Rb–Nb pair (neutral atoms, isolated), lowest-lying state found, measured from the free-atom dissociation limit by scalar-relativistic ωB97M-V (remark: not checked against measurements) => interaction potential at an internuclear distance of 1.3 Å 60.06 eV, interaction potential at an internuclear distance of 1.4 Å 40.40 eV, interaction potential at an internuclear distance of 1.5 Å 27.24 eV, interaction potential at an internuclear distance of 1.6 Å 18.30 eV, interaction potential at an internuclear distance of 1.8 Å 8.055 eV, interaction potential at an internuclear distance of 2 Å 3.392 eV
Hg–Pb pair (neutral atoms, isolated), lowest-lying state found, measured from the free-atom dissociation limit by scalar-relativistic LDA (remark: not checked against measurements) => interaction potential at an internuclear distance of 1 Å 410.6 eV, interaction potential at an internuclear distance of 1.1 Å 264.3 eV
an isolated pair of neutral S and Lu atoms, lowest electronic state found, relative to the separate atoms by scalar-relativistic Hartree-Fock (remark: not checked against measurements) => interaction potential at an internuclear distance of 0.25 Å 10553.3 eV, interaction potential at an internuclear distance of 0.3 Å 6696.2 eV, interaction potential at an internuclear distance of 0.35 Å 4473.3 eV, interaction potential at an internuclear distance of 0.4 Å 3103.9 eV, interaction potential at an internuclear distance of 0.45 Å 2201.9 eV, interaction potential at an internuclear distance of 0.5 Å 1581.8 eV
Lu–Bi pair (neutral atoms, isolated), lowest-lying state found, measured from the free-atom dissociation limit by scalar-relativistic r2SCAN (remark: not checked against measurements) => interaction potential at an internuclear distance of 1 Å 339.8 eV, interaction potential at an internuclear distance of 1.1 Å 219.6 eV
S–Nb pair (neutral atoms, isolated), lowest-lying state found, measured from the free-atom dissociation limit by scalar-relativistic PBE0 (remark: not checked against measurements) => interaction potential at an internuclear distance of 1.1 Å 71.28 eV, interaction potential at an internuclear distance of 1.2 Å 45.10 eV, interaction potential at an internuclear distance of 1.3 Å 27.58 eV, interaction potential at an internuclear distance of 1.4 Å 15.84 eV, interaction potential at an internuclear distance of 1.5 Å 7.927 eV, interaction potential at an internuclear distance of 1.6 Å 2.624 eV
Cl–Bi pair (neutral atoms, isolated), lowest-lying state found, measured from the free-atom dissociation limit by scalar-relativistic MP2 (remark: not checked against measurements; lacks spin-orbit coupling, which matters here) => interaction potential at an internuclear distance of 1 Å 177.3 eV, interaction potential at an internuclear distance of 1.1 Å 118.9 eV, interaction potential at an internuclear distance of 1.2 Å 80.25 eV, interaction potential at an internuclear distance of 1.3 Å 53.85 eV, interaction potential at an internuclear distance of 1.4 Å 35.51 eV, interaction potential at an internuclear distance of 1.5 Å 22.76 eV
an isolated pair of neutral Sc and I atoms, lowest electronic state found, relative to the separate atoms by scalar-relativistic r2SCAN (remark: not checked against measurements) => interaction potential at an internuclear distance of 2 Å 0.742 eV, interaction potential at an internuclear distance of 2.2 Å -2.067 eV, interaction potential at an internuclear distance of 2.4 Å -3.354 eV
an isolated pair of neutral C and P atoms, lowest electronic state found, relative to the separate atoms by scalar-relativistic r2SCAN (remark: not checked against measurements) => interaction potential at an internuclear distance of 0.3 Å 970.4 eV, interaction potential at an internuclear distance of 0.35 Å 673.1 eV, interaction potential at an internuclear distance of 0.4 Å 477.4 eV, interaction potential at an internuclear distance of 0.45 Å 346.5 eV, interaction potential at an internuclear distance of 0.5 Å 257.4 eV, interaction potential at an internuclear distance of 0.6 Å 151.9 eV
an isolated pair of neutral Sn and Ir atoms, lowest electronic state found, relative to the separate atoms by scalar-relativistic ωB97M-V (remark: not checked against measurements; lacks spin-orbit coupling, which matters here) => interaction potential at an internuclear distance of 1.8 Å 5.484 eV, interaction potential at an internuclear distance of 2 Å -0.746 eV, interaction potential at an internuclear distance of 2.2 Å -2.930 eV
Ga–Br pair (neutral atoms, isolated), lowest-lying state found, measured from the free-atom dissociation limit by scalar-relativistic LDA (remark: not checked against measurements) => interaction potential at an internuclear distance of 2 Å -4.155 eV
Si–Pb pair (neutral atoms, isolated), lowest-lying state found, measured from the free-atom dissociation limit by scalar-relativistic Hartree-Fock (remark: not checked against measurements) => interaction potential at an internuclear distance of 0.25 Å 10688.3 eV, interaction potential at an internuclear distance of 0.3 Å 6872.9 eV, interaction potential at an internuclear distance of 0.35 Å 4649.1 eV, interaction potential at an internuclear distance of 0.4 Å 3252.6 eV, interaction potential at an internuclear distance of 0.45 Å 2323.1 eV, interaction potential at an internuclear distance of 0.5 Å 1693.8 eV
Ag–Bi pair (neutral atoms, isolated), lowest-lying state found, measured from the free-atom dissociation limit by scalar-relativistic ωB97M-V (remark: not checked against measurements; lacks spin-orbit coupling, which matters here) => interaction potential at an internuclear distance of 2 Å 2.845 eV, interaction potential at an internuclear distance of 2.2 Å -0.003 eV, interaction potential at an internuclear distance of 2.4 Å -1.155 eV
S–Ga pair (neutral atoms, isolated), lowest-lying state found, measured from the free-atom dissociation limit by scalar-relativistic MP2 (remark: not checked against measurements) => interaction potential at an internuclear distance of 1.8 Å -2.812 eV, interaction potential at an internuclear distance of 2 Å -3.658 eV
Ga–Xe pair (neutral atoms, isolated), lowest-lying state found, measured from the free-atom dissociation limit by scalar-relativistic PBE0 (remark: not checked against measurements) => interaction potential at an internuclear distance of 1.3 Å 57.64 eV, interaction potential at an internuclear distance of 1.4 Å 40.22 eV, interaction potential at an internuclear distance of 1.5 Å 28.26 eV, interaction potential at an internuclear distance of 1.6 Å 19.96 eV, interaction potential at an internuclear distance of 1.8 Å 10.08 eV, interaction potential at an internuclear distance of 2 Å 5.151 eV
Al–Sn pair (neutral atoms, isolated), lowest-lying state found, measured from the free-atom dissociation limit by scalar-relativistic MP2 (remark: not checked against measurements) => interaction potential at an internuclear distance of 2 Å 0.355 eV, interaction potential at an internuclear distance of 2.2 Å -1.229 eV, interaction potential at an internuclear distance of 2.4 Å -1.988 eV
Al–In pair (neutral atoms, isolated), lowest-lying state found, measured from the free-atom dissociation limit by scalar-relativistic LDA (remark: not checked against measurements) => interaction potential at an internuclear distance of 0.2 Å 11291.4 eV, interaction potential at an internuclear distance of 0.25 Å 6941.6 eV, interaction potential at an internuclear distance of 0.3 Å 4599.7 eV, interaction potential at an internuclear distance of 0.35 Å 3204.2 eV, interaction potential at an internuclear distance of 0.4 Å 2266.1 eV, interaction potential at an internuclear distance of 0.45 Å 1625.9 eV
an isolated pair of neutral Cl and Ga atoms, lowest electronic state found, relative to the separate atoms by scalar-relativistic LDA (remark: not checked against measurements) => interaction potential at an internuclear distance of 0.5 Å 1021.8 eV, interaction potential at an internuclear distance of 0.6 Å 557.1 eV, interaction potential at an internuclear distance of 0.7 Å 312.4 eV, interaction potential at an internuclear distance of 0.8 Å 186.6 eV, interaction potential at an internuclear distance of 0.9 Å 117.2 eV, interaction potential at an internuclear distance of 1 Å 75.45 eV
Ni–Rb pair (neutral atoms, isolated), lowest-lying state found, measured from the free-atom dissociation limit by scalar-relativistic MP2 (remark: not checked against measurements; far from CCSD(T), as second order isn't enough) => interaction potential at an internuclear distance of 1.4 Å 13.12 eV, interaction potential at an internuclear distance of 1.5 Å 6.935 eV, interaction potential at an internuclear distance of 1.6 Å 3.493 eV
Mn–Sn pair (neutral atoms, isolated), lowest-lying state found, measured from the free-atom dissociation limit by scalar-relativistic Hartree-Fock (remark: not checked against measurements) => interaction potential at an internuclear distance of 1.3 Å 51.40 eV, interaction potential at an internuclear distance of 1.4 Å 34.77 eV, interaction potential at an internuclear distance of 1.5 Å 23.87 eV, interaction potential at an internuclear distance of 1.6 Å 16.56 eV, interaction potential at an internuclear distance of 1.8 Å 7.792 eV, interaction potential at an internuclear distance of 2 Å 3.324 eV
Sc–As pair (neutral atoms, isolated), lowest-lying state found, measured from the free-atom dissociation limit by scalar-relativistic CCSD(T) (remark: not checked against measurements) => interaction potential at an internuclear distance of 2.2 Å -1.981 eV
Mg–Kr pair (neutral atoms, isolated), lowest-lying state found, measured from the free-atom dissociation limit by scalar-relativistic LDA (remark: not checked against measurements) => interaction potential at an internuclear distance of 0.2 Å 8244.0 eV, interaction potential at an internuclear distance of 0.25 Å 5167.4 eV, interaction potential at an internuclear distance of 0.3 Å 3377.6 eV, interaction potential at an internuclear distance of 0.35 Å 2296.8 eV, interaction potential at an internuclear distance of 0.4 Å 1625.4 eV, interaction potential at an internuclear distance of 0.45 Å 1193.1 eV
an isolated pair of neutral Be and Cr atoms, lowest electronic state found, relative to the separate atoms by scalar-relativistic Hartree-Fock (remark: not checked against measurements) => interaction potential at an internuclear distance of 1.3 Å 8.884 eV, interaction potential at an internuclear distance of 1.4 Å 6.730 eV, interaction potential at an internuclear distance of 1.5 Å 5.150 eV, interaction potential at an internuclear distance of 1.6 Å 3.887 eV, interaction potential at an internuclear distance of 1.8 Å 2.037 eV, interaction potential at an internuclear distance of 2 Å 0.937 eV
S–Re pair (neutral atoms, isolated), lowest-lying state found, measured from the free-atom dissociation limit by scalar-relativistic r2SCAN (remark: not checked against measurements) => interaction potential at an internuclear distance of 0.25 Å 11047.5 eV, interaction potential at an internuclear distance of 0.3 Å 7040.2 eV, interaction potential at an internuclear distance of 0.35 Å 4711.6 eV, interaction potential at an internuclear distance of 0.4 Å 3265.7 eV, interaction potential at an internuclear distance of 0.45 Å 2305.4 eV, interaction potential at an internuclear distance of 0.5 Å 1655.4 eV
an isolated pair of neutral N and Ca atoms, lowest electronic state found, relative to the separate atoms by scalar-relativistic Hartree-Fock (remark: not checked against measurements) => interaction potential at an internuclear distance of 0.35 Å 927.6 eV, interaction potential at an internuclear distance of 0.4 Å 674.5 eV, interaction potential at an internuclear distance of 0.45 Å 507.5 eV, interaction potential at an internuclear distance of 0.6 Å 224.1 eV, interaction potential at an internuclear distance of 0.7 Å 126.9 eV, interaction potential at an internuclear distance of 0.8 Å 72.83 eV
Xe–Tl pair (neutral atoms, isolated), lowest-lying state found, measured from the free-atom dissociation limit by scalar-relativistic MP2 (remark: not checked against measurements) => interaction potential at an internuclear distance of 1.1 Å 250.1 eV
Co–Au pair (neutral atoms, isolated), lowest-lying state found, measured from the free-atom dissociation limit by scalar-relativistic r2SCAN (remark: not checked against measurements; r2SCAN's free Co atom has a configuration that isn't the lowest in CCSD(T)) => interaction potential at an internuclear distance of 1 Å 160.5 eV, interaction potential at an internuclear distance of 1.1 Å 100.7 eV, interaction potential at an internuclear distance of 1.2 Å 63.67 eV, interaction potential at an internuclear distance of 1.3 Å 40.16 eV, interaction potential at an internuclear distance of 1.4 Å 24.86 eV, interaction potential at an internuclear distance of 1.5 Å 15.02 eV
Cl–Cr pair (neutral atoms, isolated), lowest-lying state found, measured from the free-atom dissociation limit by scalar-relativistic LDA (remark: not checked against measurements) => interaction potential at an internuclear distance of 1.8 Å -3.175 eV, interaction potential at an internuclear distance of 2 Å -4.355 eV
Cr–Cs pair (neutral atoms, isolated), lowest-lying state found, measured from the free-atom dissociation limit by scalar-relativistic CCSD(T) (remark: not checked against measurements) => interaction potential at an internuclear distance of 1 Å 173.5 eV, interaction potential at an internuclear distance of 1.1 Å 113.7 eV, interaction potential at an internuclear distance of 1.2 Å 76.82 eV, interaction potential at an internuclear distance of 1.3 Å 51.98 eV, interaction potential at an internuclear distance of 1.4 Å 35.21 eV, interaction potential at an internuclear distance of 1.6 Å 16.78 eV
Mo–Hg pair (neutral atoms, isolated), lowest-lying state found, measured from the free-atom dissociation limit by scalar-relativistic PBE0 (remark: not checked against measurements) => interaction potential at an internuclear distance of 2.6 Å 0.022 eV, interaction potential at an internuclear distance of 2.8 Å -0.196 eV
Cr–Y pair (neutral atoms, isolated), lowest-lying state found, measured from the free-atom dissociation limit by scalar-relativistic CCSD(T) (remark: not checked against measurements) => interaction potential at an internuclear distance of 0.35 Å 4321.6 eV, interaction potential at an internuclear distance of 0.4 Å 2974.5 eV, interaction potential at an internuclear distance of 0.45 Å 2130.8 eV, interaction potential at an internuclear distance of 0.5 Å 1566.5 eV, interaction potential at an internuclear distance of 0.6 Å 887.6 eV, interaction potential at an internuclear distance of 0.7 Å 523.9 eV
Na–Bi pair (neutral atoms, isolated), lowest-lying state found, measured from the free-atom dissociation limit by scalar-relativistic r2SCAN (remark: not checked against measurements; lacks spin-orbit coupling, which matters here) => interaction potential at an internuclear distance of 0.9 Å 191.5 eV, interaction potential at an internuclear distance of 1 Å 122.6 eV, interaction potential at an internuclear distance of 1.1 Å 79.28 eV, interaction potential at an internuclear distance of 1.2 Å 52.17 eV, interaction potential at an internuclear distance of 1.3 Å 35.05 eV, interaction potential at an internuclear distance of 1.4 Å 24.03 eV
an isolated pair of neutral B and Si atoms, lowest electronic state found, relative to the separate atoms by scalar-relativistic CCSD(T) (remark: not checked against measurements) => interaction potential at an internuclear distance of 0.07 Å 9136.1 eV, interaction potential at an internuclear distance of 0.1 Å 5437.2 eV, interaction potential at an internuclear distance of 0.125 Å 3821.9 eV, interaction potential at an internuclear distance of 0.15 Å 2823.7 eV, interaction potential at an internuclear distance of 0.2 Å 1717.8 eV, interaction potential at an internuclear distance of 0.25 Å 1148.2 eV